We ran r²SCAN on P on Si's site next to a vacancy of O in α-quartz SiO2 (P3221) (net spin 0 μB at charge +1 and 1 μB at charge 0, in a metastable form at charge 0) (remark: one vibration describes it poorly; from an extrapolated curve; such barriers missed their lab check, and real ones can be far lower) and found that its classical electron-capture energy barrier from the crossing of the configuration-coordinate curves, initial charge +1 is 0.01 eV, its Marcus barrier height for electron trapping at the defect with charge +1 is 0.00 eV and its hole capture barrier from Marcus theory (initial charge state 0) is 0.66 eV.
We ran PBEsol ΔSCF on r2SCAN+rVV10 geometries on a surface Zn atom (bonded to 3 O, and to Cl of the adsorbate; 0.8 Å below the adsorbate-free surface's top heavy atom; one of 2 alike) beside reacted Cl2 (split into Cl (on Zn) and Cl (on O and Zn)) on clean amorphous InGaZnO4 surface (coverage 0.86 per nm²) (remark: its lab check passed, but had no case like this; one small patch, and a learned potential made the glass; its calibration, in a metal, may not carry over; other products may be lower) and found that its Zn 2p3/2 core-electron binding energy (CEBE) from the adsorbate-free substrate's vacuum level on a scale anchored to one measured line is 1027.85 eV.